Q: What does DFT (r2SCAN) give for Sr2Ir4SnAs3 (P-4m2)?
A: The L* is 74, the CIE 1976 a* coordinate is 4, the CIELAB b* is 5 and the colour coordinate C* (CIELAB) is 6.

Q: What does DFT (r2SCAN) give for Zr3Ni3Ga8 (C2/m)?
A: The unscreened free-carrier plasma energy ħω_p is 2.73 eV, the unscreened plasma energy (minimum over polarisation directions) is 2.20 eV, the lowest plasmon frequency is 15.71 eV, the solar energy absorption of an opaque layer is 44 %, the visible light transmittance of a 10 nm film is 19 % and the bandwidth of hyperbolic dispersion is 0.00 eV.

Task: estimate the DFT (r2SCAN) result for CrMnIr6 (P-6m2).
Answer: d_NN(Cr–Ir) 2.66 Å and d_NN(Mn–Ir) 2.66 Å

Task: estimate the DFT (r2SCAN) result for CaYAgSn (F-43m).
Answer: wavelength at the reflectance minimum 550 nm and R at the reflectance dip 43 %

Task: estimate the hybrid DFT (HSE06) result for Cd(NH3)2F2 (C2/m).
Answer: calculated lowest direct bandgap 5.58 eV and calculated energy gap including spin-orbit interaction 5.29 eV

Q: What does r2SCAN+rVV10 give for InSe2 (C2/m)?
A: The electric field gradient V_zz at In is 7.39 ×10²¹ V/m², the In quadrupolar asymmetry parameter η_Q is 0.12, the absolute value of eQV_zz/h at the indium nucleus is 138 MHz and the highest In NQR frequency is 22.9 MHz.

Task: estimate the r2SCAN+rVV10 result for RbNpSnTe3 (P21/m).
Answer: avg. Bader charge (Rb) 0.80 e, avg. Bader charge (Np) 1.66 e, avg. Bader charge (Sn) 0.49 e and avg. Bader charge (Te) -0.98 e

Task: estimate the DFT (r2SCAN) result for Zr4NbRh3 (P4/mmm).
Answer: calculated E_g 0.0 eV